DFT results

Q: What does PBEsol on HSE06 geometries give for the Hf_{Zr}–Ga_{Zr} complex in monoclinic zirconia (P21/c) (charge 0, spin 1/2, about C1 symmetry, nucleus: O with 3 Zr at 2.03 to 2.18 Å, 2.93 Å from the atom with the most spin) (remark: a lower, rearranged state exists)?
A: The isotropic ¹⁷O hyperfine coupling a is -2.73 MHz, the axial ¹⁷O hyperfine coupling b (A∥ = a + 2b) is -7.04 MHz, the quadrupole coupling eQVzz/h of ¹⁷O is -1.03 MHz and the net spin on the atom (in its Voronoi cell) is 0.044 electrons.

Q: What does PBEsol on HSE06 geometries give for Ta on Hf's site next to Zr on Hf's site in HfO2 (Pca21) (charge 0, spin 1/2, about C1 symmetry, nucleus: O with 3 Hf at 2.03 to 2.14 Å, 3.47 Å from the atom with the most spin) (remark: the electron may be partly the host's own)?
A: The isotropic ¹⁷O hyperfine coupling a is -7.82 MHz, the axial ¹⁷O hyperfine coupling b (A∥ = a + 2b) is -0.95 MHz, the quadrupole coupling eQVzz/h of ¹⁷O is 1.57 MHz and the net spin on the atom (in its Voronoi cell) is 0.013 electrons.

Task: estimate the DD-PBE0 on HSE06 geometries result for the Y_{Hf}–Sr_{Hf} complex in ordered Hf0.5Zr0.5O2 (Pc) (polar orthorhombic phase, Hf and Zr in alternate (001) planes, charge 0, spin 1/2, about C1 symmetry, nucleus: O with 2 Zr at 2.07 to 2.26 Å, 1 Hf at 2.15 Å and 1 O at 2.30 Å, 2.3 Å from the atom with the most spin) (remark: a lower, rearranged state exists).
Answer: isotropic ¹⁷O hyperfine coupling a -41.7 MHz, axial ¹⁷O hyperfine coupling b (A∥ = a + 2b) -43.5 MHz, quadrupole coupling eQVzz/h of ¹⁷O -3.88 MHz and net spin on the atom (in its Voronoi cell) 0.264 electrons

Q: What does PBEsol on HSE06 geometries give for the Va_{O}–C_{O} complex in monoclinic gallium oxide (charge -1, spin 1/2, on the O site with 3 Ga at a mean 1.91 Å and the O site with 4 Ga at a mean 2.01 Å, about Cs symmetry, nucleus: O with 3 Ga at 1.83 to 1.93 Å, 1.86 Å from the atom with the most spin, mean of 2 alike) (remark: this charge is never the stable one)?
A: The isotropic ¹⁷O hyperfine coupling a is -52.8 MHz, the axial ¹⁷O hyperfine coupling b (A∥ = a + 2b) is -10.5 MHz, the quadrupole coupling eQVzz/h of ¹⁷O is 6.55 MHz and the net spin on the atom (in its Voronoi cell) is 0.068 electrons.

Task: estimate the PBEsol on HSE06 geometries result for the Va_{Al}–Zn_{Al} complex in α-alumina (R-3c) (charge -1, spin 3/2, about C1 symmetry, nucleus: O with 3 Al at 1.82 to 2.01 Å and 1 Zn at 2.13 Å, 5.6 Å from the atom with the most spin) (remark: the ground state is unsure).
Answer: isotropic ¹⁷O hyperfine coupling a -6.21 MHz, axial ¹⁷O hyperfine coupling b (A∥ = a + 2b) -6.61 MHz, quadrupole coupling eQVzz/h of ¹⁷O 2.24 MHz and net spin on the atom (in its Voronoi cell) 0.126 electrons

Task: estimate the PBEsol on HSE06 geometries result for the Va_{Mg}–Sc_{Mg} complex in magnesium oxide (charge +1, spin 1, about C2v symmetry, nucleus: O with 5 Mg at 2.12 to 2.23 Å, with the most spin, mean of 2 alike) (remark: HSE06, which gave the structure, may spread the hole too far).
Answer: isotropic ¹⁷O hyperfine coupling a -11.4 MHz, axial ¹⁷O hyperfine coupling b (A∥ = a + 2b) -32.6 MHz, quadrupole coupling eQVzz/h of ¹⁷O -7.52 MHz and net spin on the atom (in its Voronoi cell) 0.483 electrons

Q: What does PBEsol on HSE06 geometries give for the Li_{i}–Ga_{Si} complex in α-quartz silica (P3221) (charge +1, spin 1/2, about C1 symmetry, nucleus: O with 2 Si at 1.59 to 1.64 Å, 2.54 Å from the atom with the most spin) (remark: HSE06, which gave the structure, may spread the hole too far)?
A: The isotropic ¹⁷O hyperfine coupling a is -1.28 MHz, the axial ¹⁷O hyperfine coupling b (A∥ = a + 2b) is -12.4 MHz, the quadrupole coupling eQVzz/h of ¹⁷O is -4.75 MHz and the net spin on the atom (in its Voronoi cell) is 0.074 electrons.

Q: What does r²SCAN on HSE06 geometries give for Cr_{Si} in disilicon dinitride oxide (Cmc21) (charge -1, spin 3/2, about C1 symmetry, nucleus: O with 1 Si at 1.59 Å and 1 Cr at 1.84 Å, 1.84 Å from the atom with the most spin) (remark: in a test radical the isotropic part was over 25% off the all-electron value)?
A: The isotropic ¹⁷O hyperfine coupling a is -2.95 MHz and the axial ¹⁷O hyperfine coupling b (A∥ = a + 2b) is -2.93 MHz.

Task: estimate the DD-PBE0 on HSE06 geometries result for Ni_{Y} in C-type yttrium oxide (charge -2, spin 1/2, on the Y site with 6 O at a mean 2.28 Å, about C1 symmetry, nucleus: O with 1 Ni at 2.06 Å and 3 Y at 2.22 to 2.29 Å, 2.06 Å from the atom with the most spin).
Answer: isotropic ¹⁷O hyperfine coupling a -22.8 MHz, axial ¹⁷O hyperfine coupling b (A∥ = a + 2b) -4.14 MHz, quadrupole coupling eQVzz/h of ¹⁷O -2.42 MHz and net spin on the atom (in its Voronoi cell) 0.017 electrons

Task: estimate the HSE06 result for W_{Sn} in rutile tin dioxide (charge +1, spin 1/2, about D2h symmetry, nucleus: O with 3 Sn at 2.06 to 2.08 Å, 3.8 Å from the atom with the most spin, mean of 4 alike) (remark: sensitive to the k-mesh).
Answer: isotropic ¹⁷O hyperfine coupling a -7.47 MHz, axial ¹⁷O hyperfine coupling b (A∥ = a + 2b) -1.21 MHz, quadrupole coupling eQVzz/h of ¹⁷O 6.72 MHz, field-gradient asymmetry η 0.12, net spin on the atom (in its Voronoi cell) 0.007 electrons and net s spin on the atom (in its PAW sphere) 0.001 electrons